Computed values

Task: estimate the one-shot HSE06 on r2SCAN+rVV10 orbitals and geometries result for a free-standing (-111) film of 6 cation layers cut from monoclinic (P21/c) Hf0.5Zr0.5O2 (Hf and Zr in alternate planes, 2×1 cell, bare) (remark: not checked against measurements; the k-mesh can miss a band edge).
Answer: Eea relative to the bulk conduction-band edge (mean of both sides) 2.50 eV

Q: What does HSE06 on r2SCAN+rVV10 geometries give for a free-standing (110) film of 6 cation layers cut from polar orthorhombic (Pca21) HfO2 (polar axis c, bare) (remark: not checked against measurements; the k-mesh can miss a band edge)?
A: The Eea relative to the bulk conduction-band edge (mean of both sides) is 0.76 eV.

Task: estimate the r2SCAN+rVV10 result for a freestanding ZrO2 membrane with (011) faces and 8 cation layers, derived from the polar oIII polymorph (Pca2_1) (polar c axis, F⁻ adsorption on the positive face and F-for-O substitution on the negative face, 2 of each per 38 Å² surface cell) (remark: not checked against measurements; it may have no barrier to the lower form; only metastable; the k-mesh can miss a band edge).
Answer: electron affinity (EA) based on the bulk conduction band edge, on the face with positive polarisation charge 1.91 eV and electron affinity E_vac − EC (bulk EC, surface with negative bound polarization charge) 1.61 eV